r²SCAN run on hexagonal CaGdPd2As2(0001) surface [P63/mmc, No. 194] finished: work function = 1.87 eV
r²SCAN+rVV10 run on monoclinic Ca4In3Ge4(20-1) surface [C2/m, No. 12] finished: work function = 4.05 eV
r²SCAN run on cubic HfRe(211) surface [Pm-3m, No. 221] finished: work function = 3.97 eV
GGA-PBEsol run on Co4Be3B [P4/mmm], (102) surface finished: work function = 4.63 eV
r²SCAN run on YZr2N2 [Immm], (105) surface finished: work function = 2.82 eV
r²SCAN+rVV10 run on monoclinic MnIr5(001) surface [P2/m, No. 10] finished: work function = 5.41 eV
r²SCAN run on rhombohedral Mn3CrSe6(11-26) surface [R-3, No. 148] finished: work function = 5.15 eV
r²SCAN run on orthorhombic CaPrSi3(010) surface [Cmcm, No. 63] finished: work function = 1.99 eV